Relaxed structures from a DFT study of Y on Ge's site in GeO2 (P42/mnm)

They can include metastable forms and reference structures, such as a clean host or a free molecule. Learned potentials proposed many of the starting structures, and made any amorphous part.

A periodic cell (Ge47O96Y, charge +1, net moment 2 μB), relaxed in HSE06:
144
Lattice="0 8.8233 8.6103 8.8233 0 -8.6103 0 8.8233 -8.6103" pbc="T T T"
O 7.452 7.502 -14.347
O 7.971 5.282 -12.913
Ge 6.612 6.633 -12.907
O 5.28 7.991 -12.926
O 7.978 9.669 -12.853
Ge 6.622 11.025 -12.903
O 7.459 7.473 -11.46
Ge 4.413 8.821 -11.487
O 5.764 10.172 -11.477
O 7.475 11.883 -11.477
Ge 8.821 8.825 -11.413
O 3.545 9.681 -10.059
O 5.271 12.375 -10.057
O 7.966 14.102 -10.059
O 7.951 5.257 -10.037
Ge 6.604 6.621 -10.04
O 5.241 7.964 -10.034
O 7.963 9.684 -10.021
Ge 6.609 11.038 -10.042
O 7.488 3.017 -8.61
Ge 4.392 4.432 -8.61
O 5.745 5.759 -8.61
O 2.952 7.538 -8.61
O 7.458 7.468 -8.61
Y 0.281 8.542 -8.61
Ge 4.396 8.839 -8.61
O 5.752 10.183 -8.61
O 3.116 11.93 -8.61
O 7.463 11.895 -8.61
Ge 4.413 13.234 -8.61
Ge 8.808 13.251 -8.61
O 5.717 14.531 -8.61
Ge 6.539 2.285 -7.162
O 5.242 3.581 -7.179
O 3.557 5.267 -7.178
O 7.951 5.257 -7.183
Ge 6.604 6.621 -7.181
O 5.241 7.964 -7.186
O 3.545 9.681 -7.162
O 7.963 9.684 -7.2
Ge 6.609 11.038 -7.179
Ge 2.242 11.084 -7.172
O 5.271 12.375 -7.163
O 7.966 14.102 -7.162
Ge 6.563 15.405 -7.172
Ge 2.248 6.575 -7.106
O 7.931 0.893 -6.984
O 0.963 7.86 -6.811
O 7.459 7.473 -5.761
Ge 8.822 8.825 -5.808
O 5.754 1.364 -5.741
O 3.06 3.072 -5.74
O 7.459 3.07 -5.741
Ge 4.406 4.418 -5.712
O 1.412 5.681 -5.684
O 5.752 5.764 -5.74
O 3.142 7.411 -5.684
Ge 4.413 8.821 -5.733
O 1.322 10.194 -5.737
O 5.764 10.172 -5.743
O 3.061 11.885 -5.728
O 7.475 11.883 -5.743
Ge 4.423 13.224 -5.748
O 5.762 14.585 -5.728
Ge 0.056 8.768 -5.573
O 7.978 9.669 -4.368
O 5.274 3.55 -4.304
O 3.573 5.25 -4.279
O 7.971 5.282 -4.308
Ge 2.232 6.592 -4.271
Ge 6.612 6.633 -4.314
O 5.28 7.991 -4.295
O 3.542 9.676 -4.303
Ge 2.191 11.034 -4.297
Ge 6.622 11.025 -4.317
O 0.832 12.367 -4.315
O 5.274 12.373 -4.306
O 3.573 14.074 -4.332
Ge 2.232 15.415 -4.34
O 0.877 7.946 -4.185
O 3.061 3.061 -2.883
Ge -0.001 4.428 -2.868
Ge 4.423 4.401 -2.863
O 1.36 5.753 -2.851
O 5.762 5.762 -2.883
O 3.07 7.464 -2.851
O 7.452 7.502 -2.873
Ge 4.396 8.824 -2.868
O 5.754 10.188 -2.869
O 3.06 11.895 -2.87
O 7.459 11.893 -2.869
Ge 0.003 13.234 -2.877
Ge 4.406 13.241 -2.898
O 1.412 14.505 -2.927
O 5.752 14.587 -2.87
O 3.142 16.235 -2.927
O 1.35 10.188 -2.849
O 0.964 16.683 -1.799
O 7.931 9.716 -1.626
Ge 2.248 15.398 -1.505
Ge 2.242 2.261 -1.438
O 0.854 3.575 -1.442
O 3.561 5.262 -1.445
Ge 2.218 6.606 -1.427
Ge 6.563 6.582 -1.438
O 0.857 7.966 -1.408
O 5.248 7.969 -1.442
O 3.567 9.696 -1.427
Ge 2.203 11.043 -1.43
Ge 6.539 11.108 -1.449
O 0.86 12.406 -1.424
O 5.242 12.404 -1.432
O 3.557 14.09 -1.432
O 1.411 1.508 0
Ge 0.01 4.422 0
O 1.358 5.76 0
O 7.316 7.412 0
O 3.064 7.466 0
Ge 0.001 8.823 0
Ge 4.402 8.814 0
O 1.356 10.189 0
O 5.807 10.158 0
O 3.064 11.902 0
O 1.286 14.694 0
O 0.854 3.575 1.442
O 3.561 5.262 1.445
Ge 2.218 6.606 1.427
O 0.857 7.966 1.408
O 5.248 7.969 1.442
O 3.567 9.696 1.427
Ge 2.203 11.043 1.43
O 0.86 12.406 1.424
O 1.351 10.188 2.849
Ge -0.001 4.428 2.868
O 1.36 5.753 2.85
O 3.07 7.464 2.85
Ge 4.396 8.824 2.868
Ge 0.003 13.234 2.877
O 0.877 7.946 4.185
O 3.542 9.676 4.303
Ge 2.191 11.034 4.297
O 0.832 12.367 4.315
Ge 0.056 8.768 5.573
O 1.322 10.194 5.737

A periodic cell (Ge47O96Y, net moment 1 μB), relaxed in HSE06:
144
Lattice="0 8.8233 8.6103 8.8233 0 -8.6103 0 8.8233 -8.6103" pbc="T T T"
O 7.445 7.459 -14.333
Ge 8.806 8.84 -14.261
O 7.969 5.265 -12.911
Ge 6.617 6.624 -12.911
O 5.273 7.983 -12.92
O 7.96 9.686 -12.853
O 7.46 7.469 -11.464
Ge 4.414 8.818 -11.486
O 5.758 10.176 -11.473
O 7.471 11.889 -11.473
O 3.557 9.681 -10.06
O 5.267 12.38 -10.062
O 7.966 14.09 -10.06
O 7.955 5.258 -10.041
Ge 6.608 6.62 -10.043
O 5.248 7.962 -10.036
O 7.966 9.681 -10.034
Ge 6.608 11.038 -10.044
O 7.494 3.02 -8.626
Ge 4.408 4.416 -8.592
O 5.753 5.759 -8.611
O 2.98 7.522 -8.609
O 7.463 7.469 -8.613
Y 0.177 8.646 -8.571
Ge 4.398 8.833 -8.609
O 5.755 10.181 -8.612
O 3.122 11.939 -8.607
O 7.466 11.891 -8.612
Ge 8.814 13.249 -8.609
O 5.708 14.525 -8.607
O 5.272 3.551 -7.18
O 3.561 5.263 -7.175
O 7.958 5.261 -7.185
Ge 6.61 6.615 -7.182
O 5.252 7.964 -7.185
O 3.559 9.684 -7.163
O 7.964 9.682 -7.204
Ge 6.61 11.037 -7.179
Ge 2.237 11.081 -7.163
O 5.275 12.372 -7.163
O 7.963 14.088 -7.163
Ge 6.565 15.41 -7.163
Ge 6.647 2.177 -7.142
Ge 2.234 6.59 -7.116
O 7.933 0.89 -6.999
O 0.955 7.869 -6.838
O 7.465 7.473 -5.762
Ge 8.822 8.825 -5.807
O 5.721 1.381 -5.713
O 3.06 3.062 -5.741
O 7.443 3.102 -5.713
Ge 4.423 4.401 -5.728
Ge 8.813 4.417 -5.739
O 1.405 5.684 -5.693
O 5.761 5.764 -5.741
O 3.139 7.418 -5.693
Ge 4.414 8.819 -5.736
O 1.365 10.202 -5.723
O 5.769 10.169 -5.742
O 3.074 11.896 -5.728
O 7.477 11.877 -5.742
Ge 4.424 13.223 -5.746
O 5.751 14.573 -5.728
O 7.983 9.664 -4.366
Ge 6.611 2.213 -4.291
O 5.266 3.558 -4.295
O 3.567 5.256 -4.294
O 7.977 5.292 -4.302
Ge 2.208 6.615 -4.288
Ge 6.617 6.632 -4.314
O 5.284 7.987 -4.298
O 3.558 9.678 -4.3
Ge 2.199 11.03 -4.3
Ge 6.623 11.024 -4.315
O 0.841 12.374 -4.309
O 5.272 12.375 -4.3
O 3.57 14.077 -4.325
Ge 2.232 15.414 -4.337
O 0.851 7.972 -4.236
O 3.062 3.063 -2.885
Ge 0.002 4.425 -2.87
Ge 4.411 4.413 -2.872
O 1.351 5.764 -2.862
O 5.761 5.762 -2.885
O 3.059 7.472 -2.862
O 7.454 7.496 -2.872
Ge 4.398 8.821 -2.87
O 1.355 10.187 -2.853
O 5.749 10.19 -2.872
O 3.061 11.893 -2.87
O 7.456 11.898 -2.872
Ge 0.005 13.233 -2.876
Ge 4.399 13.248 -2.889
O 1.405 14.517 -2.917
O 5.753 14.586 -2.87
O 3.13 16.242 -2.917
Ge 0 8.823 -2.835
O 7.911 9.735 -1.669
O 0.945 16.702 -1.747
O 3.555 5.268 -1.451
Ge 2.235 15.412 -1.488
Ge 2.257 2.262 -1.438
O 0.864 3.58 -1.447
Ge 2.213 6.61 -1.432
Ge 6.561 6.566 -1.438
O 0.856 7.967 -1.422
O 5.243 7.959 -1.447
O 3.565 9.692 -1.431
Ge 2.204 11.039 -1.432
Ge 6.532 11.115 -1.444
O 0.861 12.399 -1.425
O 5.24 12.406 -1.434
O 3.557 14.089 -1.424
O 1.449 1.51 -0.012
Ge 0.005 4.412 -0.002
Ge 4.412 4.411 -0.001
O 1.356 5.761 -0.004
O 7.314 7.374 -0.012
O 3.063 7.468 -0.004
Ge 0 8.823 -0.011
Ge 4.412 8.819 -0.002
O 1.355 10.184 -0.003
O 5.804 10.153 -0.016
O 3.064 11.894 -0.001
O 1.301 14.667 0.002
O 0.853 3.575 1.442
O 3.56 5.264 1.445
Ge 2.219 6.605 1.427
O 0.857 7.967 1.405
O 5.249 7.97 1.442
O 3.563 9.688 1.425
Ge 2.209 11.036 1.429
O 0.86 12.395 1.425
O 1.35 10.182 2.848
O 1.358 5.753 2.852
O 3.071 7.465 2.852
Ge 4.406 8.834 2.872
Ge 0.005 13.233 2.875
O 0.88 7.944 4.191
O 3.532 9.669 4.309
Ge 2.191 11.029 4.296
O 0.837 12.363 4.313
Ge 0.065 8.759 5.585
O 1.327 10.193 5.738

A periodic cell (Ge47O96Y, charge -1), relaxed in HSE06:
144
Lattice="0 8.8233 8.6103 8.8233 0 -8.6103 0 8.8233 -8.6103" pbc="T T T"
O 7.453 7.449 -14.338
O 7.979 5.276 -12.92
Ge 6.624 6.621 -12.913
O 5.278 7.977 -12.92
O 7.968 9.678 -12.857
Ge 6.614 11.033 -12.904
Ge 8.817 4.413 -11.487
O 7.469 7.466 -11.466
Ge 4.416 8.814 -11.487
O 5.764 10.172 -11.475
O 7.474 11.883 -11.476
O 3.575 9.682 -10.06
O 5.271 12.376 -10.063
O 7.965 14.072 -10.06
O 7.964 5.26 -10.041
Ge 6.616 6.613 -10.044
O 5.263 7.961 -10.041
O 7.968 9.678 -10.032
Ge 6.611 11.036 -10.045
O 7.5 3.017 -8.613
O 5.761 5.758 -8.613
O 3.02 7.497 -8.613
O 7.47 7.467 -8.613
Ge 4.402 8.823 -8.613
O 5.762 10.176 -8.613
O 7.47 11.885 -8.613
O 5.267 3.557 -7.182
O 3.56 5.264 -7.182
O 7.964 5.26 -7.185
Ge 6.616 6.613 -7.181
O 5.263 7.961 -7.185
O 3.575 9.682 -7.165
O 7.968 9.678 -7.194
Ge 6.611 11.036 -7.18
Ge 2.255 11.076 -7.166
O 5.271 12.376 -7.162
O 7.965 14.071 -7.165
Ge 6.571 15.391 -7.166
Ge 6.618 2.206 -7.14
Ge 2.208 6.615 -7.14
O 7.9 0.923 -6.929
O 0.926 7.898 -6.931
O 7.469 7.466 -5.76
O 5.764 10.172 -5.75
O 7.474 11.883 -5.75
O 5.705 1.392 -5.708
O 3.062 3.06 -5.743
O 7.432 3.118 -5.708
Ge 4.413 4.41 -5.737
Ge 8.817 4.413 -5.739
O 1.394 5.703 -5.708
O 5.764 5.761 -5.743
O 3.121 7.429 -5.708
Ge 0.002 8.822 -5.665
Ge 4.416 8.814 -5.739
O 1.374 10.194 -5.728
O 3.075 11.895 -5.729
Ge 4.413 13.234 -5.74
O 5.752 14.572 -5.729
O 7.968 9.678 -4.369
O 5.263 3.561 -4.301
O 3.563 5.26 -4.301
O 7.979 5.276 -4.306
Ge 2.212 6.611 -4.294
Ge 6.624 6.621 -4.313
O 5.278 7.977 -4.305
O 3.548 9.667 -4.31
Ge 2.202 11.023 -4.303
Ge 6.614 11.033 -4.322
O 0.847 12.368 -4.31
O 5.263 12.384 -4.314
O 3.563 14.083 -4.314
O 0.858 7.966 -4.247
O 3.075 3.072 -2.887
Ge 4.413 4.41 -2.875
O 5.752 5.749 -2.886
O 1.352 5.761 -2.865
O 7.453 7.449 -2.887
O 3.062 7.472 -2.865
Ge 4.41 8.83 -2.876
O 1.357 10.177 -2.855
O 5.705 10.215 -2.907
O 3.062 11.883 -2.873
O 7.432 11.941 -2.907
Ge 0.01 13.231 -2.876
Ge 4.413 13.234 -2.878
O 1.394 14.526 -2.907
O 5.764 14.584 -2.873
O 3.121 16.253 -2.907
Ge 0.001 8.822 -2.838
O 7.9 9.747 -1.686
O 0.926 16.721 -1.685
O 3.555 5.268 -1.453
Ge 6.618 11.029 -1.476
Ge 2.208 15.438 -1.475
Ge 2.255 2.253 -1.449
O 0.862 3.572 -1.45
Ge 2.215 6.608 -1.435
Ge 6.571 6.568 -1.449
O 0.858 7.966 -1.421
O 5.251 7.962 -1.45
O 3.564 9.683 -1.43
Ge 2.211 11.031 -1.434
O 0.862 12.384 -1.43
O 5.266 12.38 -1.433
O 3.56 14.087 -1.433
O 1.497 1.493 -0.003
O 3.126 3.123 -0.003
Ge 0.002 4.399 -0.003
Ge 4.413 4.41 -0.002
O 5.7 5.698 -0.002
O 1.356 5.759 -0.003
O 7.33 7.327 -0.002
O 3.065 7.468 -0.003
Ge 0.001 8.822 -0.002
Ge 4.424 8.821 -0.002
O 5.807 10.147 -0.003
O 1.357 10.177 -0.002
O 3.065 11.885 -0.002
Ge 0.001 13.245 -0.002
Ge 4.413 13.234 -0.002
O 1.326 14.627 -0.002
O 0.862 3.572 1.445
O 3.555 5.268 1.448
Ge 2.215 6.608 1.43
O 0.858 7.966 1.416
O 5.251 7.962 1.445
O 3.564 9.683 1.425
Ge 2.211 11.031 1.429
O 0.862 12.384 1.425
Ge 0.002 8.822 2.833
O 1.352 5.761 2.86
O 3.062 7.472 2.86
Ge 4.41 8.83 2.871
O 1.357 10.177 2.85
Ge 0.01 13.231 2.871
O 0.858 7.966 4.242
Ge 2.212 6.611 4.289
O 3.548 9.667 4.305
Ge 2.202 11.023 4.298
O 0.847 12.369 4.305
Ge 0.002 8.822 5.66
O 1.374 10.194 5.723
Y 0 8.823 8.608
